1. Ga4AlP5 [R3m], (11-20) surface, 5.7 Å film: revPBE EA 4.83 eV
2. (11-20)-oriented scandium aluminate surface [No. 161], thickness t = 7.6 Å: r2SCAN meta-GGA EA 2.56 eV
3. (100)-oriented LiLaBi2 surface [No. 129], thickness t = 4.5 Å: DFT (PBEsol) EA 3.86 eV
4. MgWO4 [I41/amd], (110) surface, 9.5 Å film: RPBE EA 3.11 eV
5. WSeTe [No. 186], freestanding sheet, layer number N = 1: PBE+D3(BJ) (remark: doubtful) EA 3.12 eV
6. SnSSe, neutral S-site vacancy in a sheet, simulation box of 36 atoms: DFT (PBE) (remark: doubtful) EA 5.24 eV
7. (001)-oriented rutile-type magnesium hydride surface, thickness t = 12.0 Å: rev-vdW-DF2 EA 2.19 eV
8. (11-20)-oriented potassium yttrium tetrafluoride surface [No. 166], thickness t = 8.1 Å: DFT-LDA EA 1.39 eV
9. Pb2ZrTiO6 [Amm2], (010) surface, 8.0 Å film: DFT (PBEsol) EA 2.75 eV
10. Ga2SeS [P63mc], sheet, 1 layer: HSE06@PBE (remark: doubtful) EA 3.26 eV
11. orthorhombic tridymite (silica) [No. 20], (110) facet, thickness t = 13.2 Å: DFT-LDA EA 5.30 eV [experimental value: SiO2 (amorphous): electron affinity = 0.9 eV (300 K, approximate)]
12. HfO2 [Pca21], (100) surface, 10.5 Å film: r2SCAN meta-GGA EA 2.85 eV [experimental value: HfO2 (phase not stated): electron affinity = 2.7 eV]
13. boron nitride [No. 187], freestanding sheet, 2 ML: DFT (PBEsol) (remark: doubtful) EA 1.57 eV [experimental value: BN (cubic, F-43m): electron affinity = -0.3 eV]
14. (0001)-oriented α-quartz germanium dioxide surface [No. 154], thickness t = 9.5 Å: DFT (PBEsol) EA 4.90 eV
15. (010)-oriented ordered Hf0.5Zr0.5O2 surface [No. 59], thickness t = 5.4 Å: DFT (PBEsol) EA 2.19 eV
16. BiInS3, Ge atom occupying an In lattice site in a sheet, substitution level 1/7: DFT-LDA (remark: doubtful) EA 5.59 eV
17. GaSe [P-6m2], sheet, 2 layers: DFT-LDA EA 4.34 eV [experimental value: GaSe (phase not stated): electron affinity = 3.35 eV]
18. SnGe [F-43m], (110) surface, 10.8 Å film, hydrogen-capped: DFT (PBEsol) EA 3.93 eV
19. (100)-oriented titanium dioxide-II surface [No. 60], thickness t = 6.8 Å: DFT (PBEsol) EA 5.26 eV [experimental value: TiO2 (rutile, P42/mnm): electron affinity = 4 eV (single crystal, vacuum-reduced n-type, derived using Au work function 4.9 eV, Au Schottky barrier height)]
20. orthorhombic MgSiN2 [Pna21], (100) surface, 10.6 Å film: AM05 EA 2.28 eV
21. germanium telluride, (100) surface slab, thickness t ≈ 12 Å: HSE06 hybrid DFT (remark: doubtful: this k-mesh is coarse for a metal) EA 3.63 eV
22. (110)-oriented B1 aluminum nitride surface, thickness t = 10.0 Å: LAK EA 3.11 eV [experimental value: AlN (phase not stated): electron affinity = 1.9 eV (clean surface, approximate)]
23. (11-20)-oriented ordered Ga0.75Al0.25As surface [No. 160], thickness t = 10.0 Å: DFT-LDA EA 4.37 eV
24. lead bromide [No. 64], freestanding sheet, 2 ML: HSE06@PBE EA 4.00 eV
25. PbPTe3, As atom occupying a P lattice site in a sheet, substitution level 1/6: DFT (PBEsol) EA 4.19 eV
26. gallium nitride, (10-10) surface slab, thickness t ≈ 8 Å: DFT-LDA EA 4.41 eV
27. GeSiO4 [P21], (100) surface, 4.3 Å film: r2SCAN meta-GGA EA 3.74 eV
28. Al2O3 [Pnnm], (010) surface, 9.7 Å film: r2SCAN meta-GGA EA 4.07 eV [experimental value: Al2O3 (amorphous): electron affinity = 3 eV]
29. (100)-oriented B2AlN3 surface [No. 119], thickness t = 8.2 Å: DFT (PBE) EA 3.88 eV
30. In2S3 [R-3c], (10-11) surface, 11.0 Å film: PBE+D3 EA 5.31 eV
31. In3Sb3Se4S2Te3, freestanding sheet: DFT-LDA (remark: doubtful) EA 5.27 eV
32. (001)-oriented scheelite-type yttrium arsenate surface, thickness t = 5.6 Å: r2SCAN meta-GGA EA 3.15 eV